Simulation summary

We ran HSE06 on CaB$_2$S$_4$ (I-4, #82) and found that its computed bandgap is 4.43 eV.
We ran DD-r2SCANH on beta-sodium disulphide and found that its computed bandgap is 3.45 eV.
When yttrium copper selenide (YCuSe$_2$) (P2$_1$/c, #14) is calculated with r2SCAN+D4, the V/N is 20.9 Å³ per atom.
When Na2Al3F11 (Cmcm) is calculated with r2SCAN+rVV10, the E$_f$ is -3.65 eV/atom.
As measured, La2PdO4 (I4/mmm) has a density of 7.177 g/cm³ (powder, X-ray). We ran r2SCAN on T′-La$_2$PdO$_4$ and found that its density is 7.16 g/cm^3, its E$_{hull}$ (compound itself excluded from the hull) is 41 meV per atom and its cohesion energy is 6.15 eV/atom.
We ran r2SCAN+rVV10 on rubidium cobalt telluride (Rb$_2$CoTe$_2$) (Ibam, #72) and found that its E$_f$ is -0.79 eV/atom.
When yttrium uranium oxide (YUO$_4$) (I4$_1$/amd, #141) is calculated with r2SCAN+U (remark: the magnetic order is undecided), the largest local moment is 0.89 μ_B, the volume magnetization μ$_{0M}$ is 0.15 T and the FM stabilisation energy against the most favourable competing order is 0.0 meV per magnetic atom.
We ran HSE06 on Cd(OH)F·2H$_2$O (Cm, #8) and found that its computed minimum vertical gap between the valence and conduction bands is 4.71 eV.
When ScPtAl intermetallic (Pnma, #62) is calculated with PET-OMat, Reuss's bound at 300 K, on a structure that the potential relaxed and DFT didn't, the Reuss bulk modulus at 300 K from a machine-learning interatomic potential is 117.4 GPa.
When calcium manganese oxide (CaMnO$_2$) (C2/c, #15) is calculated with r2SCAN+U, the V/N is 12.3 Å³ per atom.
We ran HSEsol on KSc2InTe4 (C2/m) and found that its V/N is 30.6 Å³ per atom.
When potassium barium aluminum fluoride (KBa$_2$Al$_2$F$_{11}$) (I4/mmm, #139) is calculated with GW (G0W0 from r2SCAN), the computed bandgap is 12.06 eV.
We ran PBE on LiMn6Ge6 (P6/mmm) and found that its largest local moment is 2.14 μ_B, its volume magnetization μ$_{0M}$ is 0.80 T, its Fermi-level spin polarization magnitude is 29 % and its FM stabilisation energy against the most favourable competing order is 25 meV per magnetic atom.
When indium hafnium iodide (In$_2$HfI$_6$) (P2$_1$/c, #14) is calculated with LDA, the total magnetic moment per atom is 0.00 μ_B/atom.
When SrCu$_2$Al intermetallic (R-3m, #166) is calculated with PBE, the density is 4.65 g/cm^3, the E$_{hull}$ (compound itself excluded from the hull) is -23 meV per atom, the cohesion energy is 3.27 eV/atom and the total density of states (TDOS) at E$_F$ is 0.48 per eV per atom.
When Sb$_2$TeSe$_2$ (R3m, #160) is calculated with HSE06, the computed minimum vertical gap between the valence and conduction bands is 0.44 eV.
When SrPtSc2S6 (P-1) is calculated with r2SCAN+rVV10, the E$_f$ is -1.68 eV/atom.
When CrMnSn$_4$ intermetallic (P4/nbm, #125) is calculated with r2SCAN, the shear modulus G is 36 GPa and the elastic modulus is 89 GPa.
We ran r2SCAN+rVV10 on Ti$_5$Se$_4$S$_2$Cl$_8$ (P3, #143) and found that its density is 3.00 g/cm^3, its E$_{hull}$ (compound itself excluded from the hull) is 28 meV per atom and its cohesion energy is 4.36 eV/atom.
When La3Ti2N6 (I4/mmm) is calculated with PBE, the total magnetic moment per atom is 0.00 μ_B/atom.
When calcium hafnium platinum antimonide (CaHfPt$_2$Sb$_2$) (P-4m2, #115) is calculated with optB86b-vdW, the E$_f$ is -0.97 eV/atom.
We ran PBE on YAu$_6$Cd intermetallic (P4/mmm, #123) and found that its density is 14.74 g/cm^3, its cohesion energy is 3.29 eV/atom and its total density of states (TDOS) at E$_F$ is 0.41 per eV per atom.
We ran r2SCAN on CrMn5AlGe (R3m) and found that its density is 6.09 g/cm^3, its E$_{hull}$ (compound itself excluded from the hull) is 29 meV per atom, its cohesion energy is 3.52 eV/atom and its total density of states (TDOS) at E$_F$ is 0.60 per eV per atom.
When lithium uranium oxide (Li$_4$UO$_5$) (I4/m, #87) is calculated with r2SCAN+U, the density is 5.77 g/cm^3 and the E$_{hull}$ (compound itself excluded from the hull) is -19 meV per atom.